Simulation summary

Within B3LYP-D4/C-PCM with no outer waters, the aqueous species Ce(C2O4)2(OH)(H2O)2²⁻ (distorted capped trigonal prismatic, doublet, ligand bound by 4 carboxyl O; ligand, in any protonation state: oxalate) is found to have a highest harmonic frequency of 3836 cm^-1.

Within B3LYP-D4/C-PCM with no outer waters, [Mn(C2H6O7P2)(H2O)4]⁺ in aqueous solution (octahedral, quintet, ligand bound by 2 phosphoryl O, protonated at alcohol O and phosphoryl O ×2; ligand, in any protonation state: 1-hydroxyethane-1,1-diphosphonate) is found to have a highest harmonic frequency of 3827 cm^-1.

Within B3LYP-D4/C-PCM with no outer waters, [VO(H3SiO4)(H2O)4]⁺ in aqueous solution (distorted octahedral, doublet, ligand bound by 1 O, protonated at O ×3; ligand, in any protonation state: silicate) is found to have a highest harmonic frequency of 3811 cm^-1.

Within B3LYP-D4/C-PCM with no outer waters, [WO2(C9H6NO)(OH)2]⁻ in aqueous solution (distorted octahedral, singlet, ligand bound by 1 phenolic O and 1 ring N; ligand, in any protonation state: 8-hydroxyquinolinate) is found to have a highest harmonic frequency of 3805 cm^-1.

the aqueous [Ru(C6H5N3)2(H2O)4]³⁺ ion (octahedral, doublet, ligand bound by 2 ring N, protonated at ring N ×2; ligand, in any protonation state: benzotriazole) was studied in B3LYP-D4/C-PCM with no outer waters, where its highest harmonic frequency equals 3784 cm^-1.

Within B3LYP-D4/C-PCM with no outer waters, the aqueous [In(C6H18N4)(H2O)2]³⁺ ion (distorted octahedral, singlet, ligand bound by 4 amine N; ligand, in any protonation state: triethylenetetramine) is found to have a highest harmonic frequency of 3803 cm^-1.

the aqueous species MoO3(C6H5O3)(OH)²⁻ (distorted octahedral, singlet, ligand bound by 1 carbonyl O and 1 phenolic O; ligand, in any protonation state: maltolate) was studied in B3LYP-D4/C-PCM with no outer waters, where its highest harmonic frequency equals 3816 cm^-1.

Within B3LYP-D4/C-PCM with no outer waters, the aqueous species WOF2(OH)3²⁻ (six-coordinate octahedral, total spin 1/2) is found to have a highest harmonic frequency of 3778 cm^-1.

[InI2(H2O)4]⁺ in aqueous solution (distorted octahedral singlet complex) was studied in B3LYP-D4/C-PCM with no outer waters, where its highest harmonic frequency equals 3795 cm^-1.

aqueous [Ru(C2H8N2)2(OH)(H2O)]²⁺ (octahedral, doublet, ligand bound by 4 amine N; ligand, in any protonation state: ethylenediamine) was studied in B3LYP-D4/C-PCM with no outer waters, where its highest harmonic frequency equals 3811 cm^-1.

aqueous-phase [Hg(C2H4NO2)2(H2O)2] (distorted octahedral, singlet, ligand bound by 2 amine N and 2 carboxyl O; ligand, in any protonation state: glycinate) was studied in B3LYP-D4/C-PCM with no outer waters, where its highest harmonic frequency equals 3846 cm^-1.

[Cr(HSO4)(H2O)5]²⁺(aq) (octahedral, quartet, ligand bound by 1 sulfuryl O, protonated at sulfuryl O; ligand, in any protonation state: sulfate) was studied in B3LYP-D4/C-PCM with no outer waters, where its highest harmonic frequency equals 3783 cm^-1.

[La(H2PO4)2(H2O)7]⁺ in aqueous solution (tricapped trigonal prismatic, singlet, ligand bound by 2 phosphoryl O, protonated at phosphoryl O ×4; ligand, in any protonation state: phosphate) was studied in B3LYP-D4/C-PCM with no outer waters, where its highest harmonic frequency equals 3841 cm^-1.

Within B3LYP-D4/C-PCM with no outer waters, [Si(C9H6NO)(OH)4]⁻ in aqueous solution (trigonal bipyramidal, singlet, ligand bound by 1 phenolic O; ligand, in any protonation state: 8-hydroxyquinolinate) is found to have a highest harmonic frequency of 3826 cm^-1.

[Cr(C2H8N2)(OH)(H2O)3]²⁺(aq) (octahedral, quartet, ligand bound by 2 amine N; ligand, in any protonation state: ethylenediamine) was studied in B3LYP-D4/C-PCM with no outer waters, where its highest harmonic frequency equals 3806 cm^-1.

Within B3LYP-D4/C-PCM with no outer waters, [Rh(C3H2O4)(H2O)4]⁺ in aqueous solution (octahedral, singlet, ligand bound by 2 carboxyl O; ligand, in any protonation state: malonate) is found to have a highest harmonic frequency of 3776 cm^-1.